First-principles data

* La2NiGe3 in Pmm2: DFT-r2SCAN mean interband ε″ (800–2500 nm) 31
* intermetallic Y3Pd2PtIn3 in No. 189: DFT-r2SCAN mean interband ε″ (800–2500 nm) 26
* Ni2Au2In in Imma: DFT-r2SCAN mean interband ε″ (800–2500 nm) 33
* intermetallic Ti6WGa5 in No. 12: DFT-r2SCAN mean interband ε″ (800–2500 nm) 37
* LaMgGe2 (lanthanum magnesium germanide) in No. 62: DFT-r2SCAN mean interband ε″ (800–2500 nm) 30
* intermetallic ZrRh2Zn in No. 123: DFT-r2SCAN mean interband ε″ (800–2500 nm) 22
* Sc2RuP (scandium ruthenium phosphide) in No. 38: DFT-r2SCAN mean interband ε″ (800–2500 nm) 33
* BiLa4SbS2 in No. 10: r²SCAN+rVV10 mean interband ε″ (800–2500 nm) 8.5